Computed values

r2SCAN+rVV10 with HSE06 band edges predicts that hexagonal NbSi$_2$(10-10) deposited on perovskite LaRhO$_3$(001) (remark: this method failed a lab check: a barrier's change between two metals on one substrate) has an electron barrier height of 0.72 eV and a hole barrier height of 1.43 eV. r2SCAN+rVV10 with HSE06 band edges gives Pm-3m FeRh(100) on P3121 Te(10-10) (remark: this method failed a lab check: a barrier's change between two metals on one substrate) an electron barrier height of 0.36 eV and a hole barrier height of 0.05 eV. r2SCAN+rVV10 with HSE06 band edges predicts that Cr(110)/LiAlO$_2$(100) has an electron barrier height of 2.33 eV. r2SCAN+rVV10 with HSE06 band edges gives single-layer MoSSe (S side down) in contact with Ir(100) (remark: this method failed a lab check: a barrier's change between two contacts, against spectra) an electron barrier height of 0.742 eV and a hole barrier height of 1.205 eV. r2SCAN+rVV10 with HSE06 band edges predicts that Pt(001)/HfGeO$_4$(001) has an electron barrier height of 2.42 eV. r2SCAN+rVV10 with HSE06 band edges predicts that cubic SrPd$_2$(110) deposited on cubic ScPtSb(110) (remark: this method failed a lab check: a barrier's change between two metals on one substrate) has an electron barrier height of 0.93 eV and a hole barrier height of -0.15 eV. r2SCAN+rVV10 with HSE06 band edges predicts that Pm-3m MgAg(100) on Fm-3m CaS(100) (remark: this method failed a lab check: a barrier's change between two metals on one substrate) has an electron barrier height of 0.97 eV and a hole barrier height of 2.42 eV. r2SCAN with HSE06 band edges predicts that PtSn on InGaP2(110) (remark: this method failed its lab check) has an electron barrier height of 0.89 eV and a hole barrier height of 0.84 eV. r2SCAN+rVV10 with HSE06 band edges gives P4132 Mo3Al2C(110) on F-43m CdS(110) (remark: this method failed a lab check: a barrier's change between two metals on one substrate) an electron barrier height of -0.05 eV and a hole barrier height of 2.16 eV. r2SCAN+rVV10 with HSE06 band edges predicts that cubic NiAl(111) deposited on hexagonal MoTe$_2$(0001) (remark: this method failed a lab check: a barrier's change between two metals on one substrate) has an electron barrier height of 0.38 eV and a hole barrier height of 0.83 eV. r2SCAN+rVV10 with HSE06 band edges predicts that cubic ScPt$_3$(100) deposited on tetragonal InGaSb$_2$(001) [zincblende (100)] (remark: this method failed a lab check: a barrier's change between two metals on one substrate) has an electron barrier height of 0.00 eV and a hole barrier height of 0.12 eV. r2SCAN+rVV10 with HSE06 band edges predicts that tetragonal VNi$_3$(001) deposited on SiO$_2$(001) (P4$_1$2$_1$2) (remark: this method failed a lab check: a barrier's change between two metals on one substrate) has an electron barrier height of 3.01 eV and a hole barrier height of 4.54 eV. r2SCAN with HSE06 band edges predicts that WSi2 on β-Ga2O3(100) (remark: this method failed its lab check) has an electron barrier height of 0.49 eV and a hole barrier height of 3.70 eV. r2SCAN+rVV10 with HSE06 band edges predicts that Pd(001) on Li3PO4(010) (lithiophosphate structure) has an electron barrier height of 4.70 eV. r2SCAN with HSE06 band edges gives Ga$_2$AsP(110) with a Pt$_3$In overlayer (remark: this method failed its lab check) an electron barrier height of 1.11 eV and a hole barrier height of 0.70 eV. r2SCAN with HSE06 band edges predicts that β-Ga$_2$O$_3$(010) with an In overlayer (remark: this method failed its lab check) has an electron barrier height of 0.75 eV and a hole barrier height of 3.44 eV.